## single Cu adatom on Ru(0001) covered by one pseudomorphic Rh layer
transition-state theory on r2SCAN+rVV10 results
remark: not checked against measurements; the added element's arrangement is assumed
single-path hopping rate in the most favorable direction at 25 °C: 3.2e+10 s⁻¹
single-path hopping rate in the most favorable direction at 100 °C: 7.2e+10 s⁻¹

## the aqueous reaction H3PO4 + InCl2(AsH2)(H2O) → P(O)(OH)2(OInCl2(H2O)) + AsH3, undissociated molecules at 1 mol/L in pure water, no explicit solvent
ωB97M-V/SMD//B3LYP-D4 results
remark: checked against only a few measurements
free energy of reaction ΔG_r (T = 25 °C): 10.5 kJ/mol
ΔE_rxn (electronic): 6.5 kJ/mol

## Cu (space group Fm-3m), interstitial F, most stable site, F next to 6 Cu
r2SCAN results
QTAIM atomic charge q(F): -0.80 e
QTAIM atomic basin volume of F: 8.0 Å³

## 2×1 reconstruction of Si(100) with one OH and one H coadsorbed on each dimer and OH at the same end of every dimer in a row, reaction O-H* + MoO2Cl2 → O-MoOCl2(OH)*, cell footprint 1.18 nm², gas pressure set to 10 Pa
transition-state theory on HSE06-D3(BJ)//r2SCAN+rVV10 results
remark: r2SCAN+rVV10 missed its lab check on sticking probabilities; a higher saddle may lie on the way; an unconfirmed saddle; from a constrained structure, not a true saddle; with estimated vibrations
log10 of the first-order rate constant for reaction of the adsorbed species, in s⁻¹, at 250 °C: 1.6

## one K atom on a free-standing trigonal-prismatic (1H) MoTe₂ monolayer lacking one Te atom in the upper face and the Te atom directly beneath it, TS for passing through the sheet
r2SCAN+rVV10 results
remark: the highest hop lies on one face, not in the crossing
magnitude of z relative to the sheet midplane: 2.65 angstrom
electrons lost by K according to Bader charge analysis: 0.83 e
Hirshfeld moment on K: 0.01 μ_B
total magnetization: 1 μ_B
minimum K–Te distance: 3.52 angstrom
minimum K–Mo distance: 3.88 angstrom

## non-crystalline In-Ga oxide of metal composition In:Ga = 3:1, In atom (bonded to 6 O; 3.66 Å from the defect) at an O vacancy holding two H (charge +2; as one H on metal and a hydroxyl; the missing O was bonded to 2 In and 2 Ga; nearest metals Ga at 2.0 Å, In at 2.2 Å, Ga at 2.2 Å, In at 2.7 Å and Ga at 3.4 Å)
r2SCAN results
remark: such values missed their lab check, which had only other elements; a learned potential made the glass
nuclear quadrupole interaction constant C_Q(¹¹⁵In): -88 MHz
asymmetry parameter η of the electric field gradient tensor: 0.81

## Al-Ta co-doped Pbcn HfO₂ (12.5 cat.% Al, 12.5 cat.% Ta), 0 GPa, Hf₂₄Al₄Ta₄O₆₄ quasirandom supercell, single configuration
r2SCAN+rVV10 results
unit-cell volume per cation site: 34.88 Å³

## interstitial N₂ molecule in a-InGaZnO of composition In:Ga:Zn = 1:3:2, void-adjacent site where it sits as molecular N₂ in charge state 0, neither N bonded to a metal, E_F at the CBM, relative to N₂ gas
HSE06 (relaxed in HSE06) results
remark: a learned potential made the glass; not checked against measurements; without dispersion; one site in one model
formation energy in charge state 0: 1.26 eV

## 6 Mo atoms clustered on an α-cristobalite SiO₂(101) surface having 4.9 single surface hydroxyls (one OH per Si) per nm², most favorable adsorption geometry found, cluster unreacted with the surface
PBEsol results
remark: the same calculation in r2SCAN+rVV10 missed its lab check; may include a change of the surface itself; rests on an intact structure that is metastable against reacting with the surface
average adatom–adatom binding energy per atom of the cluster, isolated-adatom reference (positive = attractive): 3.85 eV
reaction energy for cluster(N) → cluster(N−1) + isolated adatom, all adsorbed: 4.70 eV
E_f/atom, referenced to the bulk metal: 2.97 eV
E_b = (E_slab + n E_atom − E_cluster/slab)/n: 4.15 eV
energy to split into supported clusters of 4 and 2 atoms: 4.54 eV
energy to split into supported clusters of 3 and 3 atoms: 6.10 eV

## atomic B on the stepped Mo(321) surface, 1.8 B atoms/nm², most stable site
BEEF-vdW on rescaled rev-vdW-DF2 geometries results
remark: the same calculation in rev-vdW-DF2 missed its lab check on pure metals
boron adsorption energy ΔE_ads referenced to BH₃(g) − 3/2 H₂(g) (negative values are exothermic): -1.07 eV

## solid C8H18Ge2 (SMILES [CH3][Ge]([CH3])([CH3])[C]#[C][Ge]([CH3])([CH3])[CH3]), molecular solid, P21/c, 2 f.u. per primitive cell, assumed isostructural with the silicon analogue
r2SCAN+rVV10//rev-vdW-DF2 results
remark: the same calculation in rev-vdW-DF2 missed its lab check on differences between like compounds
sublimation energy at 0 K without ZPE: 81.9 kJ/mol
heat of sublimation at 298 K: 75.4 kJ/mol

## a (110) superlattice of rutile TiO2 and ZrO2, 2 and 1 cation planes in turn, stress-free, space group P-1, the ideal rutile cell's axes a ≤ b, single domain at 0 K and fixed strain
LDA results
remark: the same calculation in r2SCAN+rVV10 missed its lab check; the rutile cell can't hold a distortion that may lower it; undoped rutile TiO2 comes out much too soft
lowest principal static k-value: 29.2
second-largest principal static dielectric constant: 78.3
maximum static dielectric eigenvalue ε_max: 134

## the reaction SiHN(C(CH3)(NCH(CH3)2))(CH(CH3)2)* → SiN(C(CH3)(NCH(CH3)2))(CH(CH3)2)* + H* on Ni/Si-terminated NiSi(111)
RPBE//rev-vdW-DF2 results
remark: the surface itself rearranges
transition-state energy relative to the adsorbed reactant: 0.05 eV

## an extra Ru atom in amorphous La2O3, charge -1, Fermi level at mid-gap, mean over cells' lowest sites
r2SCAN results
remark: not checked against measurements; a learned potential made the glass; charge or spin leaves the guest in some cells; the glass settled further in some cells
E_sol (ref. bulk Ru): 3.40 eV
dissolution energy with respect to a free Ru atom: -2.87 eV

## vacuum-separated HfO₂ (101) slab containing 4 cation planes and constructed from the non-centrosymmetric orthorhombic structure (space group Pca2_1), without surface passivation, polar axis along [001]
r2SCAN+rVV10 results
remark: not checked against measurements
bulk energy difference ΔE, parent phase minus monoclinic (P21/c) phase: 44.8 meV per cation
vacuum level difference between the polar faces (positive minus negative): -1.14 eV

## low-density amorphous InGaZnO₄ (5.24 g/cm³), In atom (with a share of the trapped electrons; neighbours O at 2.19, 2.22, 2.25 and 2.42 Å; nearest metal In at 2.93 Å; 1.65 Å from the defect) at an O vacancy (charge 0; the missing O was bonded to 2 In and 1 Zn; nearest metals In at 1.6 Å, In at 1.7 Å, Zn at 2.2 Å, Ga at 3.2 Å and Zn at 3.3 Å)
HSE06 ΔSCF on r2SCAN geometries results
remark: not checked against measurements; a learned potential made the glass
ΔBE(In 3d) relative to the In mean in the defect-free film: 0.04 eV